amorphous InGaZnO4 (cooled at 270 K/ps), Zn atom (bonded to 4 O; 4.00 Å from the defect) at an O vacancy holding two H (charge 0; as two H on metals; the missing O was bonded to 1 In, 1 Ga and 2 Zn; nearest metals Ga at 1.8 Å, Zn at 2.0 Å, In at 2.2 Å, Zn at 2.3 Å and In at 3.6 Å); HSE06 on r2SCAN geometries (remark: such values missed their lab check; a learned potential made the glass); electric quadrupole interaction constant C_Q(⁶⁷Zn): 21.1 MHz
a-InZnO (In:Zn = 1:3), Zn atom (bonded to 4 O; 3.31 Å from the defect) at interstitial H (charge -1; as H on metal; nearest metals Zn at 1.7 Å, Zn at 1.7 Å, Zn at 2.9 Å, In at 2.9 Å and Zn at 3.1 Å); HSE06 on r2SCAN geometries (remark: such values missed their lab check; a learned potential made the glass; usually not the lowest form at this charge); electric quadrupole interaction constant C_Q(⁶⁷Zn): 19.3 MHz
amorphous InGaZnO_x (In/Ga/Zn molar ratio 1/1/4), Zn atom (bonded to 4 O; 3.66 Å from the defect) at interstitial H (charge -1; as a hydroxyl; nearest metals Zn at 2.2 Å, Zn at 2.7 Å, In at 2.7 Å, Zn at 2.7 Å and Zn at 2.8 Å); LAK on r2SCAN geometries (remark: such values missed their lab check; a learned potential made the glass; it may ionize in a larger cell; metals trap two of the electrons, and in HSE06 such forms are almost never as stable as charge +1); electric quadrupole interaction constant C_Q(⁶⁷Zn): -25.4 MHz
amorphous InGaZnO_x (In/Ga/Zn molar ratio 1/1/2), Zn atom (bonded to 5 O; 3.03 Å from the defect) at interstitial H (charge +1; as a hydroxyl; nearest metals Ga at 2.5 Å, Zn at 2.6 Å, Zn at 2.6 Å, Ga at 2.7 Å and In at 2.7 Å); LAK on r2SCAN geometries (remark: such values missed their lab check; a learned potential made the glass); electric quadrupole interaction constant C_Q(⁶⁷Zn): -33.9 MHz